Calculated properties

Task: estimate the RPBE ΔSCF on r2SCAN+rVV10 geometries result for a surface Cu atom (bonded to 8 Cu, and to O of the adsorbate; 0.1 Å above the adsorbate-free surface's top heavy atom) beside intact adsorbed H2O on adsorbate-free Cu(100) (surface coverage 0.99 nm⁻²).
Answer: binding energy of the Cu 2p3/2 photoemission line (zero at the Fermi level, calibrated using one measured line) 932.33 eV and binding energy offset of the copper 2p3/2 photoemission peak from the substrate's own peak -0.48 eV